DFT results

crystal & space group & system & theory & electronic DOS in a window of about ±0.2 eV centered on the Fermi energy [states/eV per atom] \\
\hline
monoclinic HfNb5 & P2/m & - & r2SCAN & 1.386 \\
SnSTe & - & 2D form & PBE & 0.661 \\